Th2Au (I4/mcm) | r2SCAN | total magnetic moment per atom: 0.00 μB/atom